DFT results

According to r2SCAN, ordered Ge$_3$Sn$_{1.5}$Si$_{0.5}$C$_3$ in Pm, No. 6 has a mean atomic volume of 15.6 Å³/atom. According to PBEsol, Cd2ZnSSe2 in P3m1 has a mean atomic volume of 25.0 Å³/atom.